Simulation summary

Calculations on Cd2ZnGe in F-43m with PET-OMat-S (machine-learned potential) (remark: doubtful: the cell is unstable against strain in DFT) yield a C11 of 48.58 GPa, a C12 of 61.82 GPa and a C44 of -41.75 GPa.
Calculations on Cu3Au in Fm-3m, cubic with GGA-PBEsol (remark: doubtful: the cell is unstable against strain in DFT) yield a C11 of 154.8 GPa, a C12 of 174.0 GPa and a C44 of 80.53 GPa.
With SevenNet-0 (machine-learned potential), we obtain for Ta2RhCu in I4/mmm, tetragonal a C11 of 200.0 GPa, a C12 of 162.6 GPa, a C13 of 180.2 GPa, a C33 of 258.4 GPa and a C44 of 69.01 GPa.
Calculations on TaCu2Ga in Fm-3m, cubic with PET-OMAD-S (machine-learned potential) yield a C11 of 148.3 GPa, a C12 of 160.6 GPa and a C44 of 36.76 GPa.